DFT results

| Formula | Space group | Functional | Remark | Result |
|---|---|---|---|---|
| Mg6ZnIn5 | P2/m | DFT-r2SCAN | metallic, and in good metals electrons carry most of the heat | bulk over shear modulus 2.38; longitudinal sound speed 3.91 km/s; transverse sound speed 2.03 km/s; mean sound speed 2.27 km/s; Debye temperature 242 K; minimum lattice thermal conductivity 0.57 W/(m K) |
| cadmium diarsenide (CdAs2) | P21/c, monoclinic | r2SCAN+rVV10 | - | gap slope with pressure 42.4 meV/GPa; computed gap slope with log volume -2.11 eV; computed least direct gap slope with log volume -2.11 eV; hydrostatic bulk modulus 49.7 GPa |
| hafnium cobalt boride (HfCoB3) | Cmcm, orthorhombic | DFT-r2SCAN | metallic, and in good metals electrons carry most of the heat | bulk over shear modulus 1.28; longitudinal sound speed 7.45 km/s; transverse sound speed 4.61 km/s; mean sound speed 5.08 km/s; Debye temperature 726 K; minimum lattice thermal conductivity 2.1 W/(m K) |
| CrCoRh4Ga2 | P4/mmm | DFT-r2SCAN | - | states at the Fermi level 0.39 per eV per atom |
| 3R-tungsten(IV) selenide | - | r2SCAN+rVV10 shifted to the HSE06 gap | - | computed onset above band gap 0.49 eV; onset of direct absorption at 10 per μm 2.04 eV; direct absorption at 589 nm 13 per μm; efficiency of an ideal solar cell 0.5 μm thick by direct absorption 15.8 % |
| Yb2O2(SO4) | C2/c, monoclinic | DFT-r2SCAN | - | formation energy -2.67 eV/atom |
| Ce2PH2I | P-3m1, trigonal | DFT-r2SCAN | - | sizes of spin moments (with spin-orbit coupling, Ce) 0.91 μB |
| LiPuO2(AsO4) | P-1 | DFT-r2SCAN | - | formation energy -2.18 eV/atom |